Calculated properties

Formula	Space group	System	Theory	Result
MnFeGe2	P4/mmm	-2.25% biaxial strain in the (100) plane, other dimensions held	GGA-PBEsol	mean distance to the nearest neighbour 2.456 Å; shortest distance from Mn to its first shell of neighbours 2.458 Å; longest distance from Mn to its first shell of neighbours 2.458 Å
Sn4Se3Te	-	two-dimensional (2D) nanosheet	r²SCAN	hole mass (harmonic mean over directions) 0.222 m_e
Cs2AgCuBr6	I4/mmm, No. 139	+1% biaxial strain in the (001) plane	r²SCAN	energy relative to the unstrained cell 0.844 meV/atom; mean in-plane stress, positive in tension 0.446 GPa
InGa3NAs3	P3m1	-	r²SCAN	density 5.517 g/cm³; mean distance to the nearest neighbour 2.333 Å; lattice constant a 3.888 Å; lattice constant c 12.94 Å; mean distance from the N site to its 4 nearest neighbours 2.260 Å